## a-InGaZnO4 at a low density of 5.24 g/cm³, Ga atom (bonded to 4 O; 3.40 Å from the defect) at an O vacancy (charge 0; the missing O was bonded to 2 In and 2 Zn; nearest metals In at 1.5 Å, Zn at 2.3 Å, In at 2.3 Å, Zn at 3.3 Å and Ga at 3.4 Å)
r2SCAN results
remark: not checked against measurements; a learned potential made the glass; with the core hole its sign may differ
initial-state chemical shift of the Ga 1s binding energy from its mean in the defect-free film: 0.40 eV
defect-induced initial-state shift in the Ga 1s binding energy of the same atom: 0.04 eV